Computed values

Crystal; Symmetry; Case; Theory; Remark; Result
single Fe adatom on freestanding single-layer h-BN with an N-centred tetravacancy (central N and its three neighbours removed); -; at the saddle point for penetration through the sheet; r2SCAN+rVV10; -; deformation energy of the sheet 1.15 eV
rutile germania; -; Cl_O, charge state +1, free-carrier scattering neglected, defect concentration 1 × 10²⁰ cm⁻³, directionally averaged; HSE06 (partly with r2SCAN force constants) + T-matrix and Boltzmann transport; "the same calculation in r2SCAN missed its lab check on dopants that give free carriers; the defect's scattering is probably a little low; rough, as an atom is too loosely held to be harmonic"; κL (300 K, defect IFC perturbation only) 41.7 W/(m·K)
reaction LaBr⁻(g) → La(g) + Br⁻(g); -; -; ωB97M-V//ωB97X-D3(BJ); "not checked against measurements; includes a large, rough spin-orbit shift; an atom's spin-orbit lowering may be too small"; fragmentation energy at 0 K 2.08 eV
polar orthorhombic (Pca21) ZrO2 with Y on 6.25% of the cation sites and compensating vacancies on 1.56% of the O sites; -; clamped to the polar phase's (111) plane at 0% biaxial strain, in its own lowest orientation, one quasi-random Zr30Y2O63 cell; r2SCAN+rVV10; -; "mean atomic charge of Y from Bader analysis 2.24 e; mean atomic charge of Zr from Bader analysis 2.69 e; mean atomic charge of O from Bader analysis -1.35 e"
melt-quenched amorphous InGaZnO4 (quench rate 3 K/ps); -; "In atom (neighbours O at 2.13, 2.14, 2.15, 2.27 and 2.28 Å; H at 1.90 Å; nearest metal Ga at 3.12 Å; 1.9 Å from the defect) at interstitial H (charge -1; as H on metal; nearest metals In at 1.9 Å, Zn at 1.9 Å, Zn at 2.5 Å, In at 3.2 Å and In at 3.3 Å)"; LAK on r2SCAN geometries; "such values missed their lab check, which had only other elements; a learned potential made the glass; usually not the lowest form at this charge; includes a lasting rearrangement of the glass"; "¹¹⁵In quadrupolar coupling constant C_Q 102 MHz; asymmetry parameter of the nuclear quadrupole interaction 0.77"
N on O's site in amorphous Ga-Zn oxide (Ga:Zn = 5:1); -; at an O site originally bonded to Ga at 1.84 Å, Ga at 1.92 Å, Ga at 1.96 Å; DFT-HSE06; "a learned potential made the glass; not checked against measurements, and a related check on crystals missed; one site in one model"; "reaction energy ΔE for V_O (charge 0) + ½N2 → filled site (charge -1) with EF at the conduction band minimum (negative if favourable) -1.01 eV; reaction energy ΔE for V_O (charge +2) + ½N2 → filled site (charge -1) with EF at the conduction band minimum (negative if favourable) -1.30 eV"
interstitial vanadium inside the layer in free-standing monolayer 2H-MoTe2; -; -; DFT-HSE06; -; "stable defect charge q (EF = midgap) 0.00 e; q_max (stable charge states) 1 e; smallest stable q (signed) -1 e"
SiMeCl3 adsorbed on fluorinated monoclinic HfO2(-111), with 18.3 F per nm²; -; associative (non-dissociative) adsorption at 0.76 nm⁻²; RPBE-D3//r2SCAN+rVV10; "not checked against measurements; the surface is metastable, as it has a lower form"; adsorption energy E_ads (negative = exothermic) -0.41 eV
Ce-substituted Pbca HfO2 (antipolar orthorhombic), Ce/(all cations) = 12.5%; -; relaxed lattice parameters and positions (zero stress), one Hf28Ce4O64 SQS, no configurational averaging; HSE06 on r2SCAN+rVV10 geometries; not checked against measurements; "offset of the highest occupied level from that of the polar Pca2_1 phase, aligned at the anions -0.11 eV; CBO with respect to the polar Pca21 phase, aligned at the anions 0.01 eV"
bond scission of adsorbed COOH that gives CO* and OH* on the Al-terminated (110) surface of Al3Ti; -; -; RPBE//rev-vdW-DF2; -; reaction barrier measured from the adsorbed reactant 0.60 eV
Si(OEt)4 adsorbed on hydroxylated hexagonal La2O3(0001), with 10.0 OH per nm²; -; associative (non-dissociative) adsorption at 0.83 nm⁻²; r2SCAN+rVV10; "not checked against measurements; one of several forms of this termination; the surface is metastable, as it has a lower form"; adsorption energy E_ads (negative = exothermic) -1.63 eV
the first transition state in the aqueous oxidation of the Ge-Si bond of Ge(SiH3)(OH)2-SiH3 (a cluster model of SiGe) by H2O2 with NH3; -; "3 further explicit waters, etchant at 1 mol/L, its parts already together, multistep oxidation; at this point: Si-O forms and H transfer"; B3LYP-D4/C-PCM; -; "length of the Ge–Si bond to the leaving group 2.402 Å; imaginary frequency magnitude 711 cm^-1"
amorphous InGaZnO_x (In/Ga/Zn molar ratio 2/2/1); -; "O atom (bonded to 1 In, 1 Ga and 1 Zn; 3.35 Å from the defect) at interstitial H (charge +1; as a hydroxyl; nearest metals Ga at 2.3 Å, Ga at 2.5 Å, Ga at 2.6 Å, In at 2.7 Å and In at 3.5 Å)"; DFT-r2SCAN; "such values missed their lab check; a learned potential made the glass; includes a lasting rearrangement of the glass"; "C_Q(¹⁷O) 4.92 MHz; asymmetry parameter of the nuclear quadrupole interaction 0.81"
an antiparallel bilayer of WS2 in AbA CbC stacking; -; sites lettered from the bottom, anions in capitals; r2SCAN+rVV10; not checked against measurements; relative energy with respect to AbA BaB stacking 17.37 meV per unit cell
Hf0.5Zr0.5O2:La,F (P21/c monoclinic) with 12.5% cation-site La and 6.25% anion-site F; -; relaxed lattice parameters and positions (zero stress), one Hf14Zr14La4O60F4 SQS, no configurational averaging; DFT-r2SCAN; not checked against measurements; energy relative to the polar orthorhombic Pca2_1 phase -29.3 meV per formula unit
gaseous MoO2Cl(OH); -; name: chloro(hydroxo)dioxomolybdenum; binary-encounter-Bethe (BEB) theory on Hartree-Fock orbitals with an ωB97M-V threshold; "not checked against measurements; Hartree-Fock's electronic state may differ from DFT's"; "k_ion (Maxwellian electrons, kBT = 2 eV) 9.9e-17 m³/s; k_ion (Maxwellian electrons, kBT = 3 eV) 1.1e-15 m³/s; k_ion (Maxwellian electrons, kBT = 5 eV) 9.3e-15 m³/s; k_ion (Maxwellian electrons, kBT = 10 eV) 5.9e-14 m³/s"
P21/c Hf0.5Zr0.5O2 with 6.25% of the cations replaced by Ga, charge-balanced by O vacancies at 1.56% site concentration; -; in-plane lattice fixed to the polar phase's (001) plane at -3% biaxial strain, most stable orientation of this phase, one Hf15Zr15Ga2O63 special quasirandom structure; DFT-r2SCAN; not checked against measurements; "shortest pseudocubic lattice parameter 4.887 Å; intermediate pseudo-cubic cell parameter 5.106 Å; pseudocubic long-axis length 5.421 Å"
one Au atom on free-standing monolayer 1H-WSe2 with one Se vacancy in the upper face; -; -; rev-vdW-DF2 on r2SCAN+rVV10 geometries; the same calculation in r2SCAN+rVV10 missed its lab check; "binding energy at the global-minimum site with respect to the free atom, positive if bound 2.82 eV; transition-state energy relative to the isolated atom, for passage through the sheet 2.62 eV; energy relative to an adatom on the pristine sheet at its deepest site -1.96 eV; relative energy of the pass-through transition state (zero: adatom on pristine sheet) 3.48 eV"
CCHCHCHC* dissociation into CHCHCHC* and C* on Ru(0001) with 3.9 preadsorbed N atoms per nm²; -; 1.02 nm² of surface per periodic cell; harmonic transition-state theory on RPBE//rev-vdW-DF2; "the layer rearranges into a higher form than its reference, and a lower one may exist; the search may have missed a lower arrangement of the layer"; "log10 of the forward rate constant in s⁻¹ at 200 °C -6.1; log10 of the forward rate constant in s⁻¹ at 300 °C -2.7; log10 of the forward rate constant in s⁻¹ at 400 °C -0.4; log10(k_rev/s⁻¹) at 300 °C, per site at unit coverages 7.5"
Mo(CH3C(CH2)(CH3)N)((CH3)3CN)(N(CH3)2)2 adsorbed on Mo(110); -; -; rev-vdW-DF2; some starts fell apart, so it may be short-lived; "adsorbate net charge from Bader charge analysis -2.16 e; work function change upon adsorption at one adsorbate per 1.75 nm² -1.30 eV; largest harmonic frequency of the adsorbed species 3071 cm^-1"
reaction RuO2Br2(g) + e⁻ → RuOBr2⁺(g) + O(g) + 2e⁻; -; -; PBE0-D3(BJ)//ωB97X-D3(BJ); not checked against measurements; thermodynamic energy threshold E_thr at 0 K 13.07 eV
gas-phase reaction SiCl(OiPr)3 → Si(OiPr)3 + Cl; -; -; a collision-limit estimate on ωB97M-V//PBE0-D3(BJ); not checked against measurements; "log₁₀ of the upper-bound high-pressure-limit rate coefficient in s⁻¹ at 200 °C -39.4; log₁₀ of the upper-bound high-pressure-limit rate coefficient in s⁻¹ at 300 °C -29.4; log₁₀ of the upper-bound high-pressure-limit rate coefficient in s⁻¹ at 400 °C -22.4"
aqueous cleavage of the Hf-O bond of Hf(OH)3-OY(OH)2(H2O) (a cluster model of doped or mixed HfO2) by HF with H3O⁺; -; extra explicit H2O: 3, etchant: 1 mol/L, preassociated, pathway: metal binds incoming ligand first; PBE0-D3(BJ)/SMD//B3LYP-D4; "this method missed its lab check; includes the metal's uptake of water; the metal may hold too few waters; forms with a further bridge, which can be much lower, were left out"; "ΔG(separated reactants → reactant complex) at 25 °C -170.7 kJ mol⁻¹; Gibbs free energy of the first transition state (Hf-F bond formation) relative to the separated reactants at 25 °C -135.3 kJ mol⁻¹; G_rel of the 1st intermediate (intact bond, new metal-bound group other than H2O, T = 25 °C, referenced to separated reactants) -199.6 kJ mol⁻¹; free energy of the second transition state (2 hydrogen transfers) with respect to the isolated reactants at 25 °C -162.5 kJ mol⁻¹; Gibbs free energy of the second intermediate (bond intact, new non-water ligand on the metal) relative to the separated reactants at 25 °C -168.2 kJ mol⁻¹; free energy at 25 °C of the third activated complex (cleavage of the Hf-O bond) with the separated reactants taken as zero -164.6 kJ mol⁻¹"
a-InZnO (In:Zn = 1:3); -; O atom (bonded to 2 In and 2 Zn at 1.94 to 2.15 Å), sample 4, generated by quenching, no defect introduced; LAK on r2SCAN geometries; "such values missed their lab check; a learned potential made the glass; the sign means little, as η is near 1"; C_Q(¹⁷O) -1.94 MHz
a-SiO2 slab with 4.1 surface OH per nm²; -; "reaction O-[C5H13O2Si]* + HfCl4 → O-HfCl3* + [C5H13O2Si]Cl at a full inhibitor layer of trimethoxy(propyl)silane (bound by Si(nPr)(OMe)3 + H* → SiC5H13O2* + CH4O; 2.8 per nm²), cell footprint 1.45 nm²"; HSE06-D3(BJ)//r2SCAN+rVV10; "not checked against measurements; one patch of a glass that a learned potential made; the slab has a lower form"; "transition-state energy relative to the separated reactants 1.85 eV; barrier height measured from the adsorbed state 2.78 eV; reaction energy from the separated reactants to the separated products -0.29 eV"
an O vacancy in amorphous In-Ga-Zn oxide (In:Ga:Zn = 5:1:6); -; 162-atom sample no. 5; r2SCAN + transition-state theory; "a learned potential made the glass; not checked against measurements"; "log10 of the defect diffusion coefficient in cm²/s at 100 °C, with the Fermi level at the CBM and trapping at charge 0 -15.0; log10 of the defect diffusion coefficient in cm²/s at 200 °C, with the Fermi level at the CBM and trapping at charge 0 -12.1; log10 of the defect diffusion coefficient in cm²/s at 300 °C, with the Fermi level at the CBM and trapping at charge 0 -10.2; log10 of the defect diffusion coefficient in cm²/s at 400 °C, with the Fermi level at the CBM and trapping at charge 0 -8.9"
monoclinic BiSbTe3; No. 10; Zr_Bi, ordered phase of the alloy; r2SCAN+rVV10; -; "shortest Zr–Te bond length, q = +1 2.94 Å; zirconium displacement from the lattice site in the +1 charge state 0.19 Å"
rock-salt titanium carbide; No. 225; O_C–v_C pair, in the lowest-energy configuration along its migration path; DFT-r2SCAN; "a rival form or path lies close; not checked against measurements"; "minimum principal component of the elastic dipole tensor (positive = expansive) -0.9 eV; middle principal value of the elastic dipole tensor Pij (positive = expands the crystal) -0.3 eV; largest eigenvalue of the defect force-dipole tensor (positive when the defect expands the lattice) 0.4 eV"
antipolar o-ZrO2 (Pbca) with 3.12% Ca cation substitution compensated by 1.56% vacancies on the O sublattice; -; in-plane lattice fixed to the polar phase's (111) plane at +2% biaxial strain, most stable orientation of this phase, one Zr31CaO63 special quasirandom structure; DFT-r2SCAN; not checked against measurements; energy relative to the polar orthorhombic Pca2_1 film 3.5 meV per formula unit
sapphire (aluminum oxide); -; N_O–H_i pair, minimum-energy configuration at every charge state; DFT-r2SCAN; not checked against measurements; "relaxation volume in charge state 0 3.5 Å³; slope of the defect formation energy versus biaxial strain in the (001) plane (tensile positive) for charge state 0 -68 meV/%; strain derivative of the defect formation energy for uniaxial stress along [100] (tensile strain positive), charge state 0, minimum over defect orientations -35 meV/%; strain sensitivity of the defect formation energy under [100] uniaxial tensile stress, signed maximum over orientations (q = 0) -17 meV/%"
H-terminated Si(100)-(2×1) (one H per dimer atom); -; "C atom (in C12H30HfN3; bonded to 3 H and C; one of 6 alike) of the adsorbed product of the step Si-H* + Hf(NEt2)4 → Si-Hf(NEt2)3* + HNEt2, adsorbed at an areal density of 0.85/nm²"; r2SCAN on r2SCAN+rVV10 geometries; the product may have lower forms; "ground-state partial charge on C from Bader analysis -0.04 e; Q_Bader of C (final state, incl. core-hole charge) -1.11 e; number of electrons gained by the adsorbate on core-hole formation from Bader analysis, which overestimates the charge transfer 0.14; spread of initial-state C 1s binding-energy shifts over like sites (maximum minus minimum) 0.19 eV"
orthorhombic PtSi (platinum silicide); No. 62; freestanding 0.54-nm-thick (010)-oriented thin film, 3 ML, T = 300 K, I ∥ [001]; PBEsol on rescaled r2SCAN geometries; not checked against measurements; "ballistic conductance per unit width G/W 3.17 G₀/nm; ballistic electrical conductance divided by cross-section area 0.455 ×10¹⁵ S/m²; ballistic conductance per unit area relative to bulk 1.14; electrical conductivity normalized to the bulk value for the same constant relaxation time 0.723"